DFT results

Q: What does r2SCAN + harmonic transition-state theory give for near-interfacial oxygen vacancy in the SiO2/Si(110) system (2.6 Å into the amorphous SiO2 from interface 1, total charge 0, reaction: Si-Si + H2 → Si-H + H-Si) (remark: one path at one site in one model; may include a change elsewhere in the stack; only H's modes are counted; no tunnelling; not checked against measurements)?
A: The forward H/D kinetic isotope effect at 125 °C is 2.0, the forward H/D kinetic isotope effect at 400 °C is 2.0, the KIE (kH/kD) of the reverse reaction at 125 °C is 2.9 and the KIE (kH/kD) of the reverse reaction at 400 °C is 2.0.